Simulation summary

Q: What does r2SCAN with a full core hole give for an O atom (of a hydroxyl; neighbours Ga at 1.84 Å (which has 4 O), In at 2.12 Å (5 O); H at 1.042 Å; 1.04 Å from the defect) at interstitial H (charge +1; as a hydroxyl; nearest metals Ga at 2.3 Å, In at 2.7 Å, In at 2.8 Å, Ga at 2.8 Å and In at 3.0 Å) in amorphous InGaZnO4 (1 eV broadening, energy scale calibrated to ZnO's measured peak) (remark: such values missed their lab check; a learned potential made the glass)?
A: The leading-edge position of the O K-edge XAS at σ_abs = 0.25 Mb is 533.15 eV, the center of mass of the O K-edge XAS spectrum between 528 and 548 eV is 539.63 eV, the O K-edge XANES peak energy (peak 1 of 2) is 535.4 eV and the photon energy of O K-edge absorption peak 2 of 2 is 540.4 eV.